First-principles data

gold (Au) in Fm3̄m, cubic, tensile loading in the [100] direction, uniaxial stress state | DFT (r2SCAN) | transverse strain (along [010], at 1% tensile strain) -0.5 % | transverse strain (along [010], at 2.5% tensile strain) -1.1 % | transverse strain (along [010], at 5% tensile strain) -2.1 % | transverse strain (along [010], at 7.5% tensile strain) -3.0 %
Al-doped rutile TiO₂ with 2 Al replacing Ti and 1 O vacancy per 16 formula units, lowest-energy configuration found, (001) film under +2% biaxial strain, space group Cm, ideal rutile axes with a ≤ b, single domain at 0 K and constant strain | DFT (LDA) (remark: the same calculation in r2SCAN+rVV10 missed its lab check; the rutile cell can't hold a distortion that may lower it; seems to include a switch that may be irreversible; the cell is polar, so this may be a frozen ferroelectric's response; r2SCAN+rVV10 missed a lab check of how strain shifts anatase's soft mode; undoped rutile TiO2 comes out much too soft) | polarization induced by 1 MV/cm (normal to the film, in the softer sense) 28.89 μC/cm² | energy density stored at 1 MV/cm (normal to the film, in the softer sense) 5.59 J/cm³
adsorbed cyclo-C(CF₃)CHC(CF₃)OSiO on the (211) surface of rhodium | rev-vdW-DF2 | net Bader charge on the adsorbate 0.14 e | work function change on adsorption (one adsorbate per 1.78 nm²) 0.23 eV | highest harmonic wavenumber of the adsorbate 3099 cm-1
nickeline (nickel arsenide) in P6₃/mmc, hexagonal, J ∥ [112̄0] on (0001), single crystal, Fuchs-Sondheimer-type diffuse surfaces with p = 0 | r2SCAN + a Boltzmann size-effect model (remark: not checked against measurements; its bulk resistivity comes from a calculation that missed its lab check; the lattice has imaginary phonons at 295 K in one or more functionals) | thin-film resistivity at 295 K (5 nm thick) 28.4 μΩ cm | thin-film resistivity at 295 K (10 nm thick) 21.4 μΩ cm | thin-film resistivity at 295 K (20 nm thick) 18.0 μΩ cm
a (111) superlattice of perovskite SrTiO3 and SrHfO3, 3 and 1 cation planes in turn, stress-free, space group P-1, pseudocubic axes a ≤ b ≤ c, single domain at 0 K and fixed strain | r2SCAN+rVV10 with PBEsol's Born charges and ε∞ (remark: this method missed its lab check; omits the quantum motion that keeps real SrTiO3 non-polar) | permittivity between fields of ±1 MV/cm (normal to the layers) 110 | polarization induced by 1 MV/cm (normal to the layers) 9.67 μC/cm² | energy density stored at 1 MV/cm (normal to the layers) 4.74 J/cm³
first transition state in the aqueous cleavage of the Si-H bond of Si(SiH3)(PH2)(OH)-H (a cluster model of silicon with phosphorus) by HF2⁻, 3 further explicit waters, etchant at 1 mol/L, associative path; at this point: Si-F forms | B3LYP-D4/C-PCM | Si-H distance (bond to the leaving group) 1.505 Å | magnitude of the imaginary frequency 106 cm-1 | Si-F distance (forming bond) 2.287 Å | angle between the forming bond and the bond to the leaving group 175 degrees
amorphous In2O3, O atom (bonded to 3 In; 1.48 Å from the defect) at an O vacancy holding one H (charge +1; as H on metal; the missing O was bonded to 3 In; nearest metals In at 1.6 Å, In at 2.2 Å, In at 2.4 Å, In at 3.1 Å and In at 3.8 Å) | DFT (r2SCAN) (remark: not checked against measurements; a learned potential made the glass; includes a lasting rearrangement of the glass; without the cell's charged background, about 0.2 eV higher per unit of positive charge; with the core hole its sign may differ) | initial-state O 1s binding-energy shift (relative to its element's mean in the defect-free film) 0.08 eV | initial-state O 1s binding-energy shift (relative to the same atom without the defect) 0.30 eV
the intermediate in the aqueous cleavage of the Si-Si bond of SiH(OH)-SiH2 in the ring SiH(OH)(SiH2)4 (a cluster model of amorphous silicon) by water, 3 further explicit waters, in pure water, direct path with no adduct; at this point: with the bond broken and a new group on the center | B3LYP-D4/C-PCM | Si-Si distance (bond to the leaving group) 4.280 Å
CH₃CH(CH)NC(CH₃)NCH(CH)CH₃* dissociation to CH₃CH(C)NC(CH₃)NCH(CH)CH₃* + H* at the (0001) surface of cobalt | RPBE//rev-vdW-DF2 | activation barrier from the adsorbed reactant 0.51 eV
the aqueous cleavage of the Al-O bond of Al(OH)2(H2O)-OAl(OH)2(H2O) (a cluster model of Al2O3) by HO2⁻ (keeping its O-O bond), 3 further explicit waters, etchant at 1 mol/L, a path on which the metal first binds the new group | r2SCAN-D4/SMD//B3LYP-D4 (remark: this method missed its lab check; the metal has fewer neighbors than in many solids, so may react far more easily than its film; the metal may hold too few waters; ωB97M-V's barriers on metals are below measured ones; forms with a further bridge, which can be much lower, were left out) | Gibbs energy barrier at 25 °C (largest rise from the reactants or any minimum reached first) 46.6 kJ/mol | log10 of the Eyring rate per bond in s⁻¹ (25 °C, 1 mol/L of etchant) 4.6
α-cristobalite SiO2(101) with 4.9 single silanols per nm², band of the O-H stretch of hydrogen-bonded OH bonded to In and Si (one mode per cell) at the reacting site after the step O-H* + InMe3 → O-InMe2* + CH4, 1.6 nm² cell | r2SCAN+rVV10 (remark: not checked against measurements; the product may have lower forms) | infrared intensity (per cell, field normal to the surface) 0.9 km/mol
gas-phase electron-impact dissociative ionization e + GeF₂(OH) → GeF(OH)⁺ + F + 2e | r2SCAN-D4//ωB97X-D3(BJ) (remark: not checked against measurements) | thermochemical threshold energy at 0 K 13.54 eV
amorphous In-Ga-Zn oxide (In:Ga:Zn = 2:1:2), O atom (bonded to 1 In and 3 Zn; 3.22 Å from the defect) at an O vacancy (charge 0; the missing O was bonded to 2 In and 2 Zn; nearest metals Zn at 1.6 Å, Zn at 1.7 Å, In at 1.9 Å, In at 2.6 Å and Ga at 3.4 Å) | DFT (r2SCAN) (remark: such values missed their lab check; a learned potential made the glass) | quadrupole coupling C_Q of ¹⁷O 1.52 MHz | field-gradient asymmetry η 0.59
amorphous 1:3:2 indium-gallium-zinc oxide, O atom (bonded to 1 In and 3 Zn; 2.62 Å from the defect) at an O vacancy holding two H (charge +2; as one H on metal and a hydroxyl; the missing O was bonded to 1 Ga and 3 Zn; nearest metals Ga at 1.7 Å, Zn at 2.1 Å, Zn at 2.2 Å, Zn at 2.7 Å and Ga at 3.0 Å) | LAK on r2SCAN geometries (remark: such values missed their lab check; a learned potential made the glass; includes a lasting rearrangement of the glass) | quadrupole coupling C_Q of ¹⁷O -2.18 MHz
NH₂O⁻-mediated Si–N bond breaking in the SiF₃-NHSiH₃ cluster model of silicon nitride in water, microsolvated by 3 extra waters, 1 mol/L etchant, associative route | ωB97M-V/C-PCM//B3LYP-D4 (remark: this method missed its lab check; ωB97M-V's Si-N barriers are far below those from measured etch rates) | Gibbs energy barrier at 25 °C (largest rise from the reactants or any minimum reached first) 34.9 kJ/mol | log10 of the Eyring rate per bond in s⁻¹ (25 °C, 1 mol/L of etchant) 6.7
formation of V(NH₂NH)(OH)Cl₃ from VOCl₃ and N₂H₄ via gas-phase addition | CCSD(T)//ωB97X-D3(BJ) (remark: not checked against measurements; its basis overbinds saddles with such heavy atoms, so the barrier is probably too low) | activation enthalpy at 298 K (from separated reactants, singlet path) 86.4 kJ/mol
AlIr in Pm3̄m, cubic, free-standing 0.96 nm diameter [111] nanowire, 28 atoms/cell, cell formula Al₁₄Ir₁₄ | PBEsol on rescaled r2SCAN geometries (remark: functionals differ widely on its moments) | density of states at the Fermi level 0.677 states/(eV atom)
OH adsorbed on O-precovered (20.5 nm⁻²) Al-terminated RuAl(100), 1.07 nm² surface supercell | rev-vdW-DF2 (remark: the surface itself rearranges; the layer rearranges into a higher form than its reference, and a lower one may exist; an adsorbed state may be short-lived; the layer has a lower arrangement that the search missed; may include a further rebuilding of the surface) | shortest bond from adsorbate O to surface Al 1.78 Å | O-H bond length within the adsorbate 1.07 Å
disordered RuO₂ adlayer on Ru(0001) with surface OH coverage of 3.8 per nm² (model of native RuOx on Ru), reaction Ru(tmm)(CO)3 → Ru(tmm)(CO)2* + CO (Ru(tmm)(CO)3 = tricarbonyl(trimethylenemethane)ruthenium) at a full inhibitor layer of butanethiol (bound by BuSH + OH* → C4H9S* + H2O; 3.8 per nm²), less one molecule per cell,, 1.57 nm² surface unit cell | r2SCAN+rVV10 (remark: a spectator ligand has slipped on or left its metal; an unconfirmed saddle; one patch of a glass that a learned potential made; the reference layer relaxed to a lower form) | Bader charge of the reacting O atom at the transition state -1.13 e | Bader charge of the reacting Ru atom at the transition state 0.97 e | Bader charge of the reacting C atom at the transition state 0.92 e
alpha-Al2O3 in R-3c, Cd on Al's site, in its lowest form at each charge | DFT (r2SCAN) (remark: the supercell may bias an open shell's anisotropy; not checked against measurements) | slope of the formation energy with tensile biaxial strain in the (001) plane (charge 0) -311 meV/% | slope of the formation energy with tensile strain under uniaxial stress along [100] (charge 0, minimum over orientations) -130 meV/% | slope of the formation energy with tensile strain under uniaxial stress along [100] (charge 0, maximum over orientations) -90 meV/%
an extra Al atom in amorphous SiOₓ with x = 1.75, charge 0, mean over cells | PBEsol on r2SCAN geometries (remark: not checked against measurements; the glass is a bond-switching model) | barrier to migrate 10 Å from its lowest site 1.92 eV
4H-silicon carbide, Ba_Si defect, 2a site, CN = 4 (C), d_avg = 1.88 Å | DD-RSH-CAM | transition level above valence band (-1/-2) 2.08 eV | transition level below conduction band (-1/-2) 1.26 eV
β-Si3N4(0001) with 6.0 NH2 and 6.0 NH per nm², etch step (*N)2(*NH)Si(OCH3) + HF(g) + H2O(g) → (*N)2(*NH)SiF + CH3OH(g) + H2O(g) (HF replacing OCH3, with H2O as the proton's relay), 1.50 nm² cell | RPBE//r2SCAN+rVV10 (remark: r2SCAN+rVV10 missed its lab check on barriers; a lower path may exist) | activation barrier (from the adsorbed state) 1.96 eV | transition-state energy (relative to the separated reactants) 1.27 eV | reverse barrier (from the adsorbed products) 2.30 eV
Si0.5Ge0.5(100)-(2×1), with one H on each dimer atom, etch step (*Si)2SiF2 + HF(g) → (*Si)SiF3 + *SiH (HF breaking the Si-Si back bond; once the site has reacted with 1 HF), at the Si that starts bonded to F at 1.60, F at 1.61, Si at 2.34 and Si at 2.35 Å, whose 2.35 Å bond breaks, 1.22 nm² cell | HSE06-D3(BJ)//r2SCAN+rVV10 (remark: r2SCAN+rVV10 missed its lab check on barriers; a lower path may exist; one random arrangement of the alloy) | activation barrier (from the adsorbed state) 1.73 eV | transition-state energy (relative to the separated reactants) 1.47 eV | reverse barrier 2.54 eV